DFT results

Within r2SCAN ΔSCF, a Ti atom (bonded to 5 N at 2.00 to 2.16 Å and 1 F at 2.17 Å; bonded to the added F; in the electrode's outer plane) at F on O's site (2.0 Å into the amorphous HfO2 from the electrode's outer plane) in a stack of TiN(001)/a-HfO2/TiN(001) stack (remark: atoms' shifts narrowly missed their lab check; one small model of the interface; the stack has a lower, rebuilt form) is found to have a change in the same atom's Ti 2p binding energy on introducing the defect of -0.20 eV.
Within r2SCAN+rVV10, a Cl atom (bonded to Zr, and to 2 Hf of the surface) of intact adsorbed ZrCl4 on bare, unpassivated (001) surface of the monoclinic polymorph of HfO2 (surface concentration Γ = 0.95 nm⁻²) (remark: the surface is metastable, as it has a lower form; partly dissociated, with a bond stretched by over 18%; a bond of the surface opens) is found to have a d_Cl-Zr of 2.76 Å, a minimum adsorbate–substrate bond length d(Cl–Hf) of 2.63 Å, a distance from Cl to the farthest surface Hf atom bonded to it of 2.94 Å and a vertical position with respect to the top non-H surface atom prior to adsorption of 0.6 Å.
The 13 O atoms (those within 4 Å of the defect) at an O vacancy (charge +2; the missing O was bonded to 1 Ga and 3 Zn; nearest metals Zn at 2.3 Å, Zn at 2.4 Å, Zn at 2.7 Å, Ga at 3.0 Å and Ga at 3.5 Å) in amorphous gallium zinc oxide with an atomic Ga:Zn ratio of 1:2 was studied in r2SCAN (remark: not checked against measurements; a learned potential made the glass; without the cell's charged background, about 0.2 eV higher per unit of positive charge), where its average initial-state O 1s BE shift vs. the same atoms in the defect-free cell equals 0.09 eV.
Se adatom on a freestanding 1T-phase ZrSe2 monolayer was studied in dielectric-dependent range-separated hybrid r2SCAN (remark: one charge is never the lowest in HSE06 (negative U); such values missed their lab check), where its charge-state transition level (-1/-2) referenced to the VBM equals 1.45 eV and its charge-state transition level (-1/-2) under the CBM equals 0.38 eV.
[Ti(C7H5O3)(OH)(H2O)3]²⁺(aq) (distorted octahedral, singlet, ligand bound by 1 carboxyl O and 1 phenolic O, protonated at carboxyl O; ligand, in any protonation state: salicylate) was studied in ωB97M-V/SMD//B3LYP-D4 with no outer waters, where its highest occupied orbital eigenvalue ε_H equals -9.277 eV, its energy of the lowest unoccupied molecular orbital (which may be diffuse) equals -1.117 eV, its implicit-solvent free energy of solvation equals -841.7 kJ/mol and its μ about the COM equals 16.37 D.
Within ωB97M-V/SMD//B3LYP-D4, the aqueous cleavage of the Si-Si bond of SiHF-Si on an edge of a ten-atom silicon cage capped with H, as on a (100) face (a cluster model of silicon), by HF with H3O⁺ (associative route in 1 M pre-associated etchant with 3 extra explicit solvent waters) (remark: this method missed its lab check; in ωB97M-V/SMD it lies below a neighboring minimum, so is no barrier from that side) is found to have a Gibbs free energy of the first transition state (Si-F bond formation and H transfer) relative to the separated reactants at 25 °C of 42.4 kJ/mol.
Within rev-vdW-DF2, CH3CH2I on Mo(110) at an initial Cp coverage of 2.3 nm⁻² (cell cross-section 1.75 nm^2) is found to have a shortest I-Mo distance (adsorbate I, surface Mo) of 2.83 Å, an intra-adsorbate C–H bond length of 1.10 Å, a d(C–C) in the adsorbate of 1.50 Å and an intra-adsorbate C–I bond length of 2.38 Å.
Within r2SCAN ΔSCF on r2SCAN+rVV10 geometries, a C atom (bonded to H and 2 C; one of 4 alike) of intact adsorbed MgCp2 on a-SiO2 (4.1 OH/nm²) (surface concentration Γ = 0.69 nm⁻²) (remark: not checked against measurements; one small patch, and a learned potential made the glass; the surface is metastable, as it has a lower form; partly dissociated, with a bond stretched by over 18%) is found to have a shift in carbon 1s binding energy from that of carbon bonded to H, 2 C and Mg in gaseous bis(cyclopentadienyl)magnesium of -0.93 eV and an initial-state part of the C 1s binding-energy shift relative to C bonded to H, 2 C and Mg in gas-phase MgCp2 of -0.27 eV.